Calculated properties

r²SCAN predicts that an O atom (bonded to 2 Ga and 1 Zn; 3.64 Å from the defect) at an O vacancy with one H 2.3 Å away (charge -1; as H on metal; the missing O was bonded to 2 Ga and 1 Zn; the metals nearest to the vacant site are Ga at 1.6 Å, Ga at 1.8 Å, Zn at 2.5 Å, Zn at 2.9 Å and Zn at 3.3 Å) in non-crystalline Ga-Zn oxide of metal composition Ga:Zn = 1:5 (remark: such values missed their lab check; a learned potential made the glass; metals trap two of the electrons, and in HSE06 such forms are almost never as stable as charge +1) has a NQCC C_Q for ¹⁷O of 5.11 MHz and a quadrupolar asymmetry of 0.75.

ωB97M-V/SMD//B3LYP-D4 gives the aqueous cleavage of the Si-O bond of SiF3-OSi(OH)3 (a cluster model of SiO2) by acetic acid (3 further explicit waters, etchant at 1 mol/L, associative path) (remark: this method missed its lab check) an electronic energy of the pre-reaction complex with respect to the separated reactants of -51.6 kJ mol⁻¹, a ΔE_elec of TS1 (Si-O formation) vs. separated reactants of -48.5 kJ mol⁻¹, a ΔEel (separated reactants → INT1 adduct) of -52.0 kJ mol⁻¹, an electronic energy of the second transition state (formation of the Si–O bond) with respect to the isolated reactants of -28.6 kJ mol⁻¹, a relative electronic energy of the second intermediate (adduct, separated reactants set to zero) of -58.6 kJ mol⁻¹ and an electronic energy change from the separated reactants to the third transition state, in which the Si–O bond is cleaved and H is transferred of -20.0 kJ mol⁻¹.

HISS predicts that a vacant As site near the interface of Al2O3 with As-terminated GaAs(001) (6.5 Å into the GaAs from interface 1, the upper As-terminated (001) face of GaAs against Al2O3, at a site bonded to 4 Ga, Fermi level at the VBM of GaAs, against grey As) (remark: one site in one model; the defect moves or rebonds away from this site; not converged with the cell's size; not checked against measurements) has a formation energy for a defect charge of -2 of 6.29 eV and a formation energy for a defect charge of -3 of 6.99 eV.

r²SCAN+rVV10 gives one NH3 molecule in glassy GeSe2 (at one cell's bottleneck, in a ring of 10 Ge and 10 Se atoms, centred 2.37 Å from the nearest atom of the undisturbed glass, closest contact N to Se 2.65 Å) (remark: a learned potential made the glass; the top is approximate, as no saddle converged) a length of the jump through the saddle point of 3.4 Å, a maximum net host-atom displacement Δr_max for the jump of 0.4 Å, an ETS − E(shallower site) for that single hop at coarser settings of 0.07 eV and a migration energy Em for that individual jump from its deeper side, computed with coarser settings of 0.53 eV.

RPBE on r²SCAN geometries predicts that a Fe-for-Ni substitution in dinickel silicide [Pnma] (lowest of the nonequivalent sites, elemental-reference or zero-vacancy-energy bounds for the rich limits, equilibrium with other compounds disregarded) (remark: not checked against measurements) has a defect formation energy of dissolved Fe, Ni-rich chemical potentials, bulk Fe reference of 0.45 eV and a defect formation energy of dissolved Fe, Si-rich chemical potentials, bulk Fe reference of -0.32 eV.

G0W0@ωB97X-D3(BJ)//ωB97X-D3(BJ) predicts that gaseous SiH2(OSiMe3) (name: dihydrido(trimethylsiloxo)silicon) (remark: not checked against measurements) has an EB of occupied level 13 (numbered from the HOMO, degenerate levels grouped) of 14.9 eV, an EB of occupied level 14 (numbered from the HOMO, degenerate levels grouped) of 15.6 eV, an EB of occupied level 15 (numbered from the HOMO, degenerate levels grouped) of 16.0 eV, an EB of occupied level 16 (numbered from the HOMO, degenerate levels grouped) of 18.5 eV, an EB of occupied level 17 (numbered from the HOMO, degenerate levels grouped) of 22.3 eV and an EB of occupied level 18 (numbered from the HOMO, degenerate levels grouped) of 23.1 eV.

r²SCAN with HSE06 band edges gives an interstitial Pd atom in CuAu-I GaAlAs2 (ordered alloy, under the most favorable growth conditions for the defect, Δμ_Pd = -0.75 eV relative to the elemental phase) (remark: a lower state may be missing; not checked against measurements) a defect formation energy at the valence band maximum (q = +1) of 1.68 eV, a defect formation energy at the valence band maximum (q = 0) of 1.84 eV and a defect formation enthalpy with the Fermi energy at midgap of 1.84 eV.

HSE06 on r²SCAN geometries gives an O atom (bonded to 1 In and 2 Ga; 2.91 Å from the defect) (the lower in coupling of 2 such) at an O vacancy (charge 0; the missing O was bonded to 1 In and 2 Ga; nearest metals Ga at 1.5 Å, In at 1.5 Å, Ga at 2.5 Å, Ga at 3.3 Å and In at 3.4 Å) in non-crystalline In-Ga oxide of metal composition In:Ga = 1:2 (remark: such values missed their lab check; a learned potential made the glass) a NQCC C_Q for ¹⁷O of -4.50 MHz.

GGA-PBEsol predicts that cobalt [Fm-3m] (pure shear stress on the (111) plane in the [-1-12] direction) has an ε⊥ (normal to the slip plane) at shear strain γ = 1.4% of 0.0 %, an ε⊥ (normal to the slip plane) at shear strain γ = 3.5% of 0.1 %, an ε⊥ (normal to the slip plane) at shear strain γ = 7% of 0.3 %, an ε⊥ (normal to the slip plane) at shear strain γ = 10.5% of 0.6 % and an ε⊥ (normal to the slip plane) at shear strain γ = 14% of 1.1 %.

RPBE predicts that Cl diffusion along the coincidence interface of Ir(111) with bcc Ta(110) (heterointerface cell of 6:5 surface cells at 19.5°, Ta lattice strained to fit by 0.8% and -1.3%) (remark: the same calculation in r2SCAN missed its lab check; an idealized interface; metastable, as the host can rebuild around the defect) has a ΔE for moving the solute from its most stable bulk Ir site to the segregation site (negative = downhill) of -1.62 eV.

ωB97X-D3(BJ) predicts that the gas-phase reaction Ta(NH2)2F3 + NH3 → Ta(NH2)3F2 + HF has a singlet TS entropy relative to isolated reactants (T = 298 K, p = 1 bar) of -155.5 J/(mol K) and a zero-point energy correction to the activation enthalpy from separated reactants (singlet pathway) of 4.9 kJ mol⁻¹.

HSE06 ΔSCF predicts that a Si atom (bonded to 3 O at 1.60 to 1.62 Å and 1 N at 1.69 Å; 4.2 Å from the defect's centre; 0.4 Å into the amorphous SiO2 from the interface) at interstitial O (charge 0; 0.5 Å into the amorphous Si3N4 from the interface) in a stack of SiO2-on-Si3N4 structure (remark: atoms' shifts narrowly missed their lab check; one small model of the interface; the frozen core made Si's shifts 12% too large in test molecules) has a Si 2p core-level shift (CLS) referenced to the same atom in the defect-free cell of -0.02 eV.